Computed values

trigonal W2TiN4 (P-3m1) was studied in DFT (r2SCAN), where its formation energy per atom equals -0.61 eV atom⁻¹.
Within HSE06+D3, orthorhombic Rb2NO2Br (Pmc21) is found to have a formation energy per atom of -1.30 eV atom⁻¹.
monoclinic pentacopper silicide (C2/m) was studied in DFT (r2SCAN), where its formation energy per atom equals -0.03 eV atom⁻¹.
EuIn15Te7Se16I (P1) was studied in r²SCANh, where its formation energy per atom equals -0.72 eV atom⁻¹.
Within DFT (r2SCAN), Ni7ZnP2 (I4/mmm) is found to have a formation energy per atom of -0.39 eV atom⁻¹.
Within r²SCANh, triclinic Ti11PdK12S30 (P1) is found to have a formation energy per atom of -1.49 eV atom⁻¹.
Within r²SCANh, triclinic Sn7RhGa15PbO40 (P1) is found to have a formation energy per atom of -1.84 eV atom⁻¹.
Within DFT (r2SCAN), RhAuSn2 (Pmma) is found to have a formation energy per atom of -0.32 eV atom⁻¹.
Within DFT (r2SCAN), orthorhombic IrMnO4 (Cmmm) is found to have a formation energy per atom of -1.44 eV atom⁻¹.
Within r²SCAN0, triclinic Zr7Sr16SbO32 (P-1) is found to have a formation energy per atom of -3.28 eV atom⁻¹.
Within DFT (r2SCAN), tetragonal zirconium monosilicide (I41/amd) is found to have a formation energy per atom of -0.97 eV atom⁻¹. As measured, ZrSi (FeB type, Pnma) has a formation enthalpy of -37 kcal/mol (298 K).
Within DFT (r2SCAN), monoclinic HoRb3O3 (C2/m) is found to have a formation energy per atom of -2.11 eV atom⁻¹.
Within DFT (r2SCAN), Mn2ThU7N16 (Amm2) is found to have a formation energy per atom of -1.47 eV atom⁻¹.
monoclinic Mn4Cr8Si23 (C2) was studied in DFT (r2SCAN), where its formation energy per atom equals -0.23 eV atom⁻¹.
rhombohedral Al16Mg8O31 (R3m) was studied in DFT (r2SCAN), where its formation energy per atom equals -3.15 eV atom⁻¹.
rhombohedral Mg2Ca2As2Se (R-3m) was studied in DFT (r2SCAN), where its formation energy per atom equals -1.47 eV atom⁻¹.
Ta8Nb4N12H (Amm2) (no spin) was studied in DFT (r2SCAN), where its formation energy per atom equals -1.17 eV atom⁻¹.
Ba2LuHO3 (P4/nmm) was studied in r²SCAN+rVV10, where its formation energy per atom equals -2.81 eV atom⁻¹.
monoclinic Ga2Zn2S5 (P21) was studied in DFT (r2SCAN), where its formation energy per atom equals -0.90 eV atom⁻¹.
Within DFT (r2SCAN), Y2BiScO6 (R-3) is found to have a formation energy per atom of -3.15 eV atom⁻¹.
orthorhombic Ta2ZrB4As2 (Immm) was studied in DFT (r2SCAN), where its formation energy per atom equals -0.61 eV atom⁻¹.
Within DFT (r2SCAN), monoclinic Ga3F8 (C2/m) is found to have a formation energy per atom of -2.77 eV atom⁻¹.
trigonal TiCu2SrS4 (P3121) was studied in hybrid DFT (HSE06), where its formation energy per atom equals -1.26 eV atom⁻¹.
Within DFT (r2SCAN), tetragonal Ga2MgGeN4 (P-42m) is found to have a formation energy per atom of -0.61 eV atom⁻¹.